Computed values

GdIn7TeSe19 (#4) by r2SCAN+rVV10 → cell volume per atom 29.1 A^3/atom